First-principles data

With r2SCAN+D3(BJ), we obtain for a (100)-oriented surface of K2CdGeSe4 in I-42m (d_slab = 11.9 Å) an ionization potential (IP) of 5.90 eV. Calculations on an Ag substitutional on Au (site 4 of 4) in CaAu4Al8Si in P4mm (1 out of 8) with PET-OMAD-S (machine-learned potential) yield an energy of substitution of 1.07 eV. With PET-MAD-S 1.6 (machine-learned potential), we obtain for YPd2Bi in P4/mmm a V/N of 21.2 Å3/atom. Calculations on BaPd2SnSb in P21/m with DFT-r2SCAN yield an enthalpy of formation of -0.84 eV atom⁻¹. With optPBE-vdW, we obtain for a (10-10)-oriented surface of ZrCoGa in P-62m (d_slab = 19.8 Å) a DOS within ~0.2 eV of E_F of 0.780 states/eV per atom. Calculations on a (100)-oriented surface of Sc4TiSb5 in I4/mmm (d_slab = 8.1 Å) with DFT-PBEsol yield a workfunction of 4.18 eV. With DFT-PBEsol, we obtain for a (11-20)-oriented surface of ZrTiB4 in P6/mmm (d_slab = 7.7 Å) a DOS within ~0.2 eV of E_F of 0.471 states/eV per atom. Calculations on a Mo substitutional on Zr in Ba2ScZrO6 in Fm-3m (1 out of 4) with r2SCAN+rVV10 (remark: doubtful) yield a DOS within ~0.4 eV of E_F of 0.512 states/eV per atom. With PBEsol+DMFT, we obtain for Cl substituting for S (site 2 of 3) in V2S3 in P-1 (1 in 18) a largest screened d-shell local moment in the paramagnetic phase of 2.148 Bohr magnetons and a largest instantaneous d-shell moment m_inst of 2.533 Bohr magnetons. With DFT-r2SCAN, we obtain for a (100)-oriented surface of W2TiVO8 in Imm2 (d_slab = 10.1 Å) a DOS within ~0.2 eV of E_F of 0.254 states/eV per atom, a spin polarization near the Fermi level of -10.75 % and a largest on-site spin moment of 1.359 Bohr magnetons. With r2SCAN+rVV10, we obtain for the (001) surface of Pb2O3 in P21/c (7.2 Å film) an ionization potential (IP) of 5.70 eV. Calculations on HfV2SnS8 in Pm with HISS yield a largest on-site spin moment of 1.109 Bohr magnetons. Calculations on Rb2CaSn2Se4 in C2/m with PET-OMat-S (machine-learned potential) yield an enthalpy of formation of -1.06 eV atom⁻¹. With DFT-PBEsol, we obtain for a neutral Hf vacancy in MgHfNi4 in F-43m (24-atom cell, from the pure elements) a formation energy of 3.12 eV. With DFT-r2SCAN, we obtain for the (11-20) surface of Ti2SnN in R3m (6.1 Å film) a mean nearest-neighbour (NN) spacing of 2.197 Å, a z_max − z_min of the slab's atomic positions of 5.124 Å and a closest atom–atom distance of 1.920 Å. With DFT-HSE06, we obtain for an As substitutional on Ge in CoGaGe in Pnma (with 12.5% arsenic) a DOS within ~0.4 eV of E_F of 0.354 states/eV per atom. With PBEsol+DMFT, we obtain for a (001)-oriented surface of Y3Fe4Ga4 in I-43m (d_slab = 3.6 Å) a calculated band gap of 0.00 eV. Calculations on a (010)-oriented surface of SrVO3 in P21/m (d_slab = 7.9 Å) with PBEsol+U yield a largest on-site spin moment of 1.019 Bohr magnetons. Calculations on Zr substituting for Sn in Ca2SnO4 in Pbam (1 in 4) with SCAN+rVV10 (remark: doubtful: it includes the strain energy of another functional's geometry) yield an energy of substitution of -5.36 eV. With r2SCAN-L, we obtain for CaAgZn4 in F-43m a DOS within ~0.4 eV of E_F of 0.392 states/eV per atom. With DFT-r2SCAN, we obtain for a Br substitutional on Se in Hg2Zn2S3Se in Cm (1 out of 4) a unit-cell edge length a of 15.11 Å, a length of lattice vector b of 4.035 Å, a lattice parameter c of 7.080 Å, an average bond length at the dopant site (4 nearest neighbors) of 2.813 Å and a relative change in mean atomic volume of 2.242 %. Calculations on a P substitutional on O (next to 1 Sn) in Sr4MnSnO8 in P4/mmm (1 out of 16) with DFT-PBEsol (remark: not the ground state; doubtful) yield a DOS within ~0.4 eV of E_F of 0.312 states/eV per atom and a spin polarization near the Fermi level of 45.40 %. Calculations on a (0001)-oriented surface of Ru4Rh3 in P63/m (d_slab = 4.3 Å) with PET-OMat-S (machine-learned potential) yield a surface energy per unit area of 2.32 J/m². Calculations on a (010)-oriented surface of TiNiSi-type MnCoGe (d_slab = 7.4 Å) with PET-OMat-S (machine-learned potential) yield a surface energy per unit area of 1.84 J/m².